PtAu3In2 (C2/m), (100) surface, 19.0 Å film | HSE | density of states within about 0.2 eV of the Fermi level: 0.258 states/eV per atom
intermetallic VW2(001) surface (I4/mmm, no. 139), 18.5 Å slab | vdW-DF-cx | density of states within about 0.2 eV of the Fermi level: 0.953 states/eV per atom